formula  symmetry  system  theory  remark  result
H2 on Al-terminated Al3Ti(110) with 6.4 I atoms per nm² preadsorbed  -  slab area 1.4 × 10⁻¹⁴ cm² per cell  rev-vdW-DF2  this method missed its lab check on clean surfaces; the layer has a lower arrangement that the search missed  adsorption energy (negative if bound) -0.06 eV; change in adsorption energy from the clean surface (positive if weaker) 0.00 eV
(Sc, P) co-doped monoclinic HfO2 (P21/c) with 9.38% Sc and 9.38% P on the cation sites  -  zero external stress, random alloy modelled by one Hf26Sc3P3O64 SQS  r2SCAN+rVV10  not checked against measurements  energy relative to the polar Pca21 phase -31.3 meV per formula unit
amorphous In-Ga mixed oxide with a molar In-to-Ga ratio of 1:1  -  In atom (neighbours O at 2.13, 2.15, 2.16, 2.17, 2.19 and 2.31 Å; nearest metal Ga at 2.95 Å; 2.83 Å from the defect) at interstitial H (charge +1; as a hydroxyl; nearest metals Ga at 2.5 Å, In at 2.6 Å, Ga at 2.6 Å, Ga at 2.7 Å and In at 2.8 Å)  LAK ΔSCF on r2SCAN geometries  not checked against measurements; a learned potential made the glass; includes a lasting rearrangement of the glass; without the cell's charged background, about 0.2 eV higher per unit of positive charge  core-level In 3d binding-energy shift (relative to its element's mean in the defect-free film) 0.32 eV
Si vacancy decorated with 3 H atoms near the interface of Si3N4 on Si(001)  -  1.2 Å deep in Si, measured from interface 1  hybrid DFT (HSE06)  one site in one model; includes a wider rearrangement of the stack; its rebonding leaves an atom further out short of a bond; a nearby site is lower; a lower state of another sort isn't counted; its depth differs with its charge; not checked against measurements  binding energy (positive if bound) relative to 3 free H atoms (Fermi level at the VBM of Si) 8.54 eV
otherwise clean Ge(001)-2×1  -  reaction SiH3* → SiH2* + H* (decomposition of an adsorbed fragment; the group's H moves to a surface Ge atom that is three or more bonds from its site, and its Si atom bonds to a surface Ge atom that is two bonds from its site) at the two atoms of one dimer (Ge-SiH3 and Sn-H), 2.56 nm² cell  HSE06-D3(BJ)//r2SCAN+rVV10  r2SCAN+rVV10 missed its lab check on barriers; a bare dimer is flat rather than buckled in some state; a spin crossing wasn't calculated; a structure isn't fully relaxed  activation barrier 1.31 eV; reverse barrier 0.93 eV
ordered Hf0.5Zr0.5O2  Pc, #7  defect pair of the O vacancy and an interstitial H atom, 2Hf+2Zr-coordinated O site (mean 2.19 Å), net spin polarization 0 μB in the -1 charge state and 1 μB in the -2 charge state, -2 state taken in its metastable configuration  hybrid DFT (HSE06)  the host also self-traps holes; such energies were too low in their lab check  vertical emission energy if radiative (hole capture at charge -2) 4.48 eV
amorphous In-Ga mixed oxide with a molar In-to-Ga ratio of 1:5  -  O atom (of a hydroxyl; neighbours Ga at 1.92 Å (which has 4 O), In at 2.24 Å (5 O); H at 0.996 Å; 1.0 Å from the defect) at interstitial H (charge -1; as a hydroxyl; nearest metals Ga at 2.6 Å, In at 2.7 Å, Ga at 2.8 Å, Ga at 2.9 Å and Ga at 3.2 Å)  HSE06 ΔSCF on r2SCAN geometries  a learned potential made the glass; metals trap two of the electrons, and in HSE06 such forms are almost never as stable as charge +1; includes a lasting rearrangement of the glass; without the cell's charged background, about 0.2 eV higher per unit of positive charge  core-level O 1s binding-energy shift (relative to its element's mean in the defect-free film) 0.94 eV
reaction Rh(CH2CHCHCH2)(Cp)* → Rh(Cp)* + CH2CHCHCH2* on Rh(211) precovered with 1.7 (Cp) per nm²  -  slab area 1.78 × 10⁻¹⁴ cm² per cell  rev-vdW-DF2  the layer rearranges into a higher form than its reference, and a lower one may exist; the search may have missed a lower arrangement of the layer  Rh-C distance in the transition state (breaking bond) 2.40 Å; magnitude of the transition state's imaginary frequency (rigid slab) 316 cm-1; net Bader charge on the adsorbate in the transition state -0.38 e; zero-point correction to the forward barrier -0.04 eV
Si0.5Ge0.5(100)-(2×1), with one H on each dimer atom, then modified (added HCl: 0.8 per nm²)  -  recoil ejection of SiCl from the surface, kick along the outward normal to the group SiCl as a whole, which has 1 Si-Si and 2 Si-Ge bonds to the surface and whose Si lies 1.93 Å below the highest atom, 1.22 nm² cell at 0 K  r2SCAN molecular dynamics  not checked against measurements  outward kinetic energy left to the SiCl once it has escaped (estimated after a recoil of 8.763 eV) 0.42 eV
stibnite antimony trisulfide  Pnma, #62  interstitial H atom, μi = μi(pure element) for every species  rev-vdW-DF2 with HSE06 band edges  a lower state may be missing; not checked against measurements  formation energy with Fermi level in mid gap 0.17 eV; most stable charge with Fermi level in mid gap 1 e
hexagonal cadmium  P63/mmc, #194  mode I cleavage on (0001), cleaved between atomic layers spaced 2.90 Å apart  PBEsol on rescaled r2SCAN geometries  not checked against measurements  relaxed work of separation (both faces together, in the 1×1 cell) 0.677 J/m²; rigid work of separation (both faces together, unrelaxed) 0.676 J/m²; peak traction (in rigid separation, estimated at r2SCAN's peak opening) 4.17 GPa
reaction Ti(N(CH3)2)3(Cp)* + H* → Ti(N(CH3)2)3* + CpH* on Si-terminated TiSi(210) (axes b < c < a)  -  -  harmonic transition-state theory on optB88-vdW//rev-vdW-DF2  the same calculation in rev-vdW-DF2 missed its lab check on barriers; the path may rise further; a lower path, on which other bonds change too, may exist; an H atom lies under the surface at this top, so a lower path may exist; only an estimate, as no saddle converged  log10 of the forward rate constant in s⁻¹ (200 °C, per site at unit coverages) 4.5; log10 of the forward rate constant in s⁻¹ (300 °C, per site at unit coverages) 6.3; log10 of the forward rate constant in s⁻¹ (400 °C, per site at unit coverages) 7.5; log10 of the backward rate constant in s⁻¹ (300 °C, per site at unit coverages) 1.3
amorphous Ga-Zn mixed oxide with a molar Ga-to-Zn ratio of 5:1  -  O atom (bonded to 3 Ga; 2.71 Å from the defect) at an O vacancy holding two H (charge +2; as one H on metal and a hydroxyl; the missing O was bonded to 2 Ga and 1 Zn; nearest metals Ga at 1.8 Å, Ga at 2.1 Å, Zn at 2.5 Å, Ga at 2.9 Å and Ga at 3.1 Å)  DFT (r2SCAN)  not checked against measurements; a learned potential made the glass; without the cell's charged background, about 0.2 eV higher per unit of positive charge; with the core hole its sign may differ  initial-state O 1s binding-energy shift (relative to its element's mean in the defect-free film) 0.65 eV; initial-state O 1s binding-energy shift (relative to the same atom without the defect) 0.06 eV
bare wurtzite ZnO(10-10) surface  -  C atom (in C2H6N; bonded to 3 H and N; one of 4 alike) of the adsorbed product of the step Hf(NMe2)3* → Hf(NMe2)2* + NMe2* (earlier: Hf(NMe2)4 dissociates at its bond to NMe2), θ = 0.75 nm⁻²  PBEsol ΔSCF on r2SCAN+rVV10 geometries  not checked against measurements; bonds had lengthened beforehand, which the equation doesn't show; the product may have lower forms  core-level C 1s binding-energy shift (relative to C bonded to 3 H and N in gaseous Hf(NMe2)4, a mean over 8 such atoms) -0.34 eV
Al(CH3)2Cl on Al-terminated RuAl(100) with 16.7 O atoms per nm² preadsorbed  -  slab area 1.07 × 10⁻¹⁴ cm² per cell  rev-vdW-DF2  this method missed its lab check on clean surfaces; the surface itself rearranges; the layer rearranges into a lower form than its reference; it may split as it lands; the layer has a lower arrangement that the search missed  adsorption energy (negative if bound) -2.61 eV
hydroxylated SrO-ended tetragonal SrTiO3(001) slab, 3.3 nm⁻² OH bridging two Sr plus 3.3 nm⁻² lattice OH  -  etch step *Ti + *OH + HF(g) + NH3(g) → *Ti-F + H2O(g) + NH3(g) (HF turning OH into H2O, with NH3 as the proton's relay, with its F going to Ti), periodic surface cell, 1.21 nm² in area  ωB97M-V//r2SCAN+rVV10  not checked against measurements; the surface is metastable, as it has a lower form  co-adsorption energy of both molecules before reaction (negative if bound) -1.36 eV; reaction energy (from the separated reactants to the separated products) 0.15 eV; reaction energy (from the separated reactants to the separated products, at the best site found) -0.31 eV; reaction energy (from the separated reactants to the adsorbed products, before desorption) -1.25 eV
3C-silicon carbide  F-43m, #216  S substituting for C, defect charge +1, spin magnetic moment 1 μB  DFT (r2SCAN)  -  distance from S to Si (the 4 nearest Si) 2.19 Å
disilicon dinitride oxide  -  Si primary knock-on atom (PKA), sinoite, axes c < b < a, struck atom with 3 N and 1 O bonds, 200-atom supercell at 0 K, kick tilted about 3° from [-100], 15° from aiming at a bonded neighbour, straight-line impact parameter 0.2 Å relative to the Si atom 3.1 Å ahead, single MD run after a 27.1 eV kick  PBEsol on r2SCAN geometries  not checked against measurements  potential energy over the perfect crystal's (at the trajectory's highest frame) 19.85 eV
adsorbate-free Ge(100) with buckled Ge-Ge dimers in a p(2×2) arrangement  -  Cl atom (in Cl3Zr; bonded to Zr; one of 2 alike) of the adsorbed product of the step ZrCl4 → ZrCl3* + Cl*, θ = 0.78 nm⁻²  PBEsol ΔSCF on r2SCAN+rVV10 geometries  not checked against measurements; the product may have lower forms  core-level Cl 2p3/2 binding-energy shift (relative to Cl bonded to Zr in gaseous ZrCl4) -2.91 eV
surface step SiH4* + Br* → SiH3* + HBr* on the Si-terminated NbSi2(10-12) surface carrying 6.5 preadsorbed Br per nm²  -  slab area 1.53 × 10⁻¹⁴ cm² per cell  rev-vdW-DF2  not checked against measurements; the surface itself rearranges  reaction energy (each species adsorbed separately) 0.42 eV
three-coordinated Ge defect (2 × Ge, 1 × O neighbors) near the interface of Ge(001) with GeO2  -  0.9 Å into the Ge from interface 1, total charge 0, reaction: among the atoms of Ge-H + HCl, a step that breaks Ge-H and O-H and forms Ge-Cl and H-H  RPBE  one path at one site in one model; a more direct path may be much lower; not checked against measurements  forward barrier 1.11 eV
Nb_4 cluster adsorbed on Mo(110)  -  most stable flat-lying geometry  r2SCAN+rVV10  -  shortest Nb-Nb distance within the cluster 2.74 Å; shortest distance to a surface Mo atom 2.53 Å; net Bader charge on the cluster 0.79 e; net Hirshfeld spin moment on the cluster 0.0 μB; adhesion energy against the free cluster frozen in this shape (positive if bound) 17.57 eV
wurtzite aluminum nitride  -  defect pair of Ge substituting for Al and Zn substituting for Al, charge -1, spin 1/2, about C1 symmetry, nucleus: Al with 4 N at 1.89 to 1.90 Å, 5.21 Å from the atom with the most spin  DD-PBE0 on HSE06 geometries  this charge is never the stable one; the isotropic part lacks core polarization  isotropic ²⁷Al hyperfine coupling a 13.3 MHz; axial ²⁷Al hyperfine coupling b (A∥ = a + 2b) 0.49 MHz
Hf0.5Zr0.5O2 (polar orthorhombic, No. 29) doped with Sc on 6.25% of cation sites and H on 3.12% of anion sites  -  zero external stress, random alloy modelled by one Hf15Zr15Sc2O62H2 SQS  DFT (PBEsol)  not checked against measurements  Hill bulk modulus 210 GPa; Hill shear modulus 104 GPa
single zirconium adatom supported on monolayer ZrS2 in the 1T phase  -  -  transition-state theory on HSE06//r2SCAN+rVV10 with r2SCAN+rVV10's prefactor  the same calculation in r2SCAN+rVV10 missed its lab check on barriers; the program warned about an electronic state; may depend on the cell and k-mesh; assumes that the spin changes freely along the path  rate per path of hopping in the easiest direction (25 °C) 5.4e-07 s⁻¹; rate per path of hopping in the easiest direction (100 °C) 0.0033 s⁻¹; rate per path of hopping in the easiest direction (250 °C) 71 s⁻¹; rate per path of hopping in the easiest direction (400 °C) 18000 s⁻¹
rutile SnO2  P42/mnm  Tc on Sn's site, charge +1, spin 1, about C2h symmetry, nucleus: Tc with 6 O at 1.94 to 1.99 Å, part of the defect and with the most spin  r2SCAN on HSE06 geometries  transition-metal guests' couplings missed their lab check; the orbital term is left out, and may be large  isotropic ⁹⁹Tc hyperfine coupling a -296 MHz; axial ⁹⁹Tc hyperfine coupling b (A∥ = a + 2b) 53.7 MHz
reaction Co(iPr-dad)2(g) + Si2Cl6(g) + H2(g) → CoSi2(s) + 6 C2H4(g) + 4 HCN(g) + 6 HCl(g)  -  iPr-dad: 1,4-diisopropyl-1,4-diazabutadiene  r2SCAN+rVV10//rev-vdW-DF2  this method missed its lab check, putting depositions too far uphill  electronic reaction energy 15.48 eV; reaction free energy with each gas at 1 bar (200 °C) 4.44 eV; reaction free energy with each gas at 1 bar (300 °C) 2.41 eV; reaction free energy with each gas at 1 bar (400 °C) 0.39 eV
the reaction cyclo[C(CH2CH3)(SiI3)CHCHCHCH]* → cyclo[C(CH2CH3)(SiI2)CHCHCHCH]* + I* on Ni/Si-terminated NiSi(010) (axes b < a < c)  -  -  optB88-vdW//rev-vdW-DF2  the same calculation in rev-vdW-DF2 missed its lab check; the surface itself rearranges; further bonds break past the saddle  activation barrier from the adsorbed reactant 0.48 eV; energy of the transition state relative to the gas-phase reactant -1.69 eV
tetragonal (P42/nmc) ZrO2 with Sc on 12.5% of the cation sites and compensating vacancies on 3.12% of the O sites  -  clamped to the polar phase's (001) plane at 0% biaxial strain, in its own lowest orientation, one quasi-random Zr28Sc4O62 cell  HSE06 on r2SCAN+rVV10 geometries  the same calculation in r2SCAN+rVV10 missed its lab check  energy relative to the polar Pca21 film -0.3 meV per formula unit
hydroxylated monoclinic ZrO2(-111) surface (4.5 bridging OH/nm²)  -  surface O atom (bonded to 3 Zr, and to Ti of the adsorbate; 1.0 Å below the adsorbate-free surface's top heavy atom) beside the adsorbed product of the step O-H* + Ti(NMe2)4 → O-Ti(NMe2)3* + HNMe2, θ = 0.75 nm⁻²  r2SCAN+rVV10  the product may have lower forms  shortest bond length O-Zr 2.20 Å; longest bond length O-Zr 2.32 Å; bond length O-Ti (to the adsorbate) 2.09 Å
isolated Sb adatom at a close-packed step edge of Cu(100)  -  -  transition-state theory on RPBE with r2SCAN+rVV10's prefactor  the same calculation in r2SCAN+rVV10 missed its lab check on barriers  rate per path of descending the step by a hop (25 °C) 4e-06 s⁻¹; rate per path of descending the step by a hop (100 °C) 0.015 s⁻¹; rate per path of descending the step by a hop (250 °C) 180 s⁻¹; rate per path of descending the step by a hop (400 °C) 33000 s⁻¹
amorphous Ga-Zn mixed oxide with a molar Ga-to-Zn ratio of 1:1  -  O atom (bonded to 1 Ga and 2 Zn at 1.81 to 1.94 Å), no defects, quench #8  r2SCAN with semicore states  such values missed their lab check; a learned potential made the glass; the sign means little, as η is near 1  quadrupole coupling C_Q of ¹⁷O 3.71 MHz